Calculated properties

Sc3IrO6 in R-3, at 300 K; DFT-r2SCAN; median free path (heat carriers): 68 nm; median speed (heat carriers): 3.2 km/s; median lifetime (heat carriers): 21 ps
Cu2MgSiSe4 in I-42m, #121, T/K = 300; DFT-r2SCAN; median free path (heat carriers): 120 nm; median speed (heat carriers): 2.3 km/s; median lifetime (heat carriers): 45 ps